{"formula": "CrNbO₄ (chromium orthoniobate)", "sg": "Cmmm", "xc": "DFT-LDA", "E_form [eV atom⁻¹]": -2.74}
{"formula": "Hg2STe", "sg": "R-3m", "xc": "GGA-PBEsol", "E_form [eV atom⁻¹]": -0.04}
{"formula": "CoIrAl2", "sg": "Pmma", "xc": "r2SCAN meta-GGA", "remark": "doubtful: it includes the strain energy of another functional's geometry", "E_form [eV atom⁻¹]": -0.61}
{"formula": "GePb₅S₄Se₂", "sg": "C2/m", "xc": "SevenNet-l3i5 (machine-learned potential)", "E_form [eV atom⁻¹]": -0.47}
{"formula": "As₂Au₂Sr", "sg": "P4/nmm", "xc": "GGA-PBE", "E_form [eV atom⁻¹]": -0.51}
{"formula": "Bi₂Mo₃Zr₃", "sg": "R32", "xc": "optB86b-vdW", "remark": "doubtful: it includes the strain energy of another functional's geometry", "E_form [eV atom⁻¹]": 0.03}
{"formula": "LaMgMoO₆Rb", "sg": "F-43m", "xc": "vdW-DF-cx", "E_form [eV atom⁻¹]": -2.81}
{"formula": "GeO2", "sg": "Ima2", "measured": "GeO2 (amorphous): formation enthalpy -128.3 kcal/mol (298 K, glass)", "xc": "PBE+D3", "remark": "doubtful: it includes the strain energy of another functional's geometry", "E_form [eV atom⁻¹]": -1.59}
{"formula": "CdZnSSe", "sg": "P-6m2", "xc": "rev-vdW-DF2", "E_form [eV atom⁻¹]": -0.45}
{"formula": "AgGaSSe", "sg": "Cc", "xc": "GGA-PBEsol", "E_form [eV atom⁻¹]": -0.46}
{"formula": "ordered In₀.₂₅Ga₀.₂₅Al₀.₅Sb", "sg": "P1", "case": "ordered, space group P1, 58% unlike pairs", "xc": "DFT-LDA", "remark": "doubtful: it includes the strain energy of another functional's geometry", "E_form [eV atom⁻¹]": -0.10}
{"formula": "Hf5SiN8", "sg": "I-4", "xc": "PET-OMat-S (machine-learned potential)", "E_form [eV atom⁻¹]": -1.45}
{"formula": "GeNa₄O₃", "sg": "Cc", "xc": "MACE-MPA-0 (machine-learned potential)", "E_form [eV atom⁻¹]": -1.54}
{"formula": "AgCrS₂ (silver chromium disulfide)", "sg": "R3m", "case": "magnetic ordering: ferromagnetic", "xc": "GGA-PBE", "remark": "doubtful: it includes the strain energy of another functional's geometry", "E_form [eV atom⁻¹]": -0.57}
{"formula": "AlB₅N₆", "sg": "P3m1", "xc": "MACE-MPA-0 (machine-learned potential)", "E_form [eV atom⁻¹]": -1.03}
{"formula": "Al₂O₆TiY", "sg": "R3", "xc": "LAK", "remark": "doubtful: it includes the strain energy of another functional's geometry", "E_form [eV atom⁻¹]": -3.32}
{"formula": "ordered CsCdCl₁.₅Br₁.₅", "sg": "Pmm2", "xc": "optB88-vdW", "remark": "doubtful: it includes the strain energy of another functional's geometry", "E_form [eV atom⁻¹]": -1.68}
{"formula": "SiO₂ (silicon(IV) oxide)", "sg": "C2", "measured": "SiO2 (alpha, P3121): formation enthalpy -910.94 kJ/mol (298 K)", "xc": "MACE-MPA-0 (machine-learned potential)", "E_form [eV atom⁻¹]": -2.94}
{"formula": "ordered Ca₀.₅Sr₀.₅TiO₃", "sg": "Amm2", "xc": "GGA-PBEsol", "E_form [eV atom⁻¹]": -3.22}
{"formula": "Al₃NiRu₄Ti₂", "sg": "P4mm", "xc": "GGA-PBE", "remark": "doubtful: it includes the strain energy of another functional's geometry", "E_form [eV atom⁻¹]": -0.69}
{"formula": "N₂ScY", "sg": "P4/mmm", "xc": "r2SCAN meta-GGA", "E_form [eV atom⁻¹]": -2.00}
{"formula": "Nb₂NiO₈Zr", "sg": "P2", "xc": "PBE+U", "E_form [eV atom⁻¹]": -2.96}
{"formula": "NaLaTi2O6", "sg": "Amm2", "xc": "GGA-PBE", "remark": "doubtful: the cell isn't fully relaxed", "E_form [eV atom⁻¹]": -3.02}
{"formula": "Hf₂N₃Nb₂", "sg": "R3m", "xc": "PET-OMat-S (machine-learned potential)", "E_form [eV atom⁻¹]": -1.10}